Calculated properties

orthorhombic Cd2SnSTeSe (#63), using the Pb2SnSTeSe cell parameters
functional: LDA
mean density of states in a window of roughly ±0.4 eV centred on E_F: 0.285 states/eV per atom

InPbI3 (Cmcm)
functional: AM05
remark: without LO-TO splitting
highest Γ-point phonon frequency: 107 1/cm

monoclinic C7H3F2N (#11), at 3 GPa
functional: r²SCAN+D3(BJ)
remark: doubtful
hole effective mass (harmonic mean over directions): 2.351 m_e

monoclinic LiMnI4 (#10)
functional: HSEsol
maximum site-projected spin moment: 4.267 μB

triclinic FeTeCl7 (#1), at 8 GPa
functional: rev-vdW-DF2
maximum site-projected spin moment: 3.598 μB

tetragonal TiRhCo2 (#123)
functional: SevenNet-l3i5 (machine-learned potential)
G_VRH: 54.85 GPa
E_VRH: 149.5 GPa
elastic constant C11: 252.6 GPa
elastic constant C12: 196.1 GPa
elastic constant C13: 143.7 GPa
elastic constant C33: 201.5 GPa

tetragonal Pb2CdNSb (#123)
functional: WC+SOC
mean density of states in a window of roughly ±0.2 eV centred on E_F: 0.319 states/eV per atom

tetragonal Ga3Al2P2Sb3 (#119)
functional: MACE-MPA-0 (machine-learned potential)
G_VRH: 30.97 GPa
E_VRH: 79.51 GPa
elastic constant C11: 104.2 GPa
elastic constant C12: 28.00 GPa
elastic constant C13: 49.06 GPa
elastic constant C33: 90.72 GPa